Calculated properties

Calculations on N(i) in Si-I (charge 0, spin 1/2, about Cs symmetry, nucleus: Si with 4 Si at 2.33 to 2.36 Å, 3.72 Å from the atom with the most spin, mean of 2 alike) with DD-PBE0 on HSE06 geometries yield a net spin within the atom's Voronoi cell of 0.030 electrons.

Calculations on the v(Si)–F(i) pair in 4H-SiC (4H polytype, charge -1, spin 1, on the hexagonal site of Si, about Cs symmetry, nucleus: Si with 4 C at 1.81 to 1.90 Å, 1.81 Å from the atom with the most spin, mean of 2 alike) with DFT-HSE06 yield a net spin within the atom's Voronoi cell of 0.004 electrons, an integrated s spin density inside the atomic PAW sphere of -0.003 electrons, a p-projected spin magnetization within the atom's PAW sphere of -0.006 electrons and an atomic d spin population ρ_d (PAW sphere) of 0.009 electrons.